First-principles data

Compound; Space group; Functional; Zero-frequency electronic refractive index; ε_∞; Index of refraction n for 589 nm light; Static electronic birefringence; Birefringence Δn at 589 nm; Abbe value
LaAgTiO₄; P4/nmm, tetragonal; r2SCAN shifted to the HSE06 gap; 2.20; 4.85; 2.27; 0.073; 0.079; 22